First-principles data

transition-state theory on optB88-vdW//r2SCAN+rVV10 (no better than guessing on published processes) run on bare C54-TiSi2(001) surface relative to amorphous SiO2 (OH density 4.1 nm⁻²), initial uptake of (1,3-cyclohexadiene)(p-cymene)ruthenium with no inhibitor, under 10 Pa of precursor (remark: r2SCAN+rVV10 missed its lab check on sticking probabilities; first steps on ideal surfaces, not a film's selectivity; one patch of a glass that a learned potential made; the limits are for a further step that takes 1 s or no time; the slab has a lower form; this approach missed its lab check on selectivity; uptake on SiO2 may be too low; uptake on TiSi2(001) may be too high) finished: lower end of the estimated range of log10 of the TiSi2(001) versus SiO2 uptake-rate ratio at 150 °C = 0.0, lower end of the estimated range of log10 of the TiSi2(001) versus SiO2 uptake-rate ratio at 250 °C = 0.0, lower end of the estimated range of log10 of the TiSi2(001) versus SiO2 uptake-rate ratio at 350 °C = 0.4, upper bound of the log10 uptake-rate ratio of TiSi2(001) to SiO2 at 150 °C = 4.1, upper bound of the log10 uptake-rate ratio of TiSi2(001) to SiO2 at 250 °C = 7.2, upper bound of the log10 uptake-rate ratio of TiSi2(001) to SiO2 at 350 °C = 8.7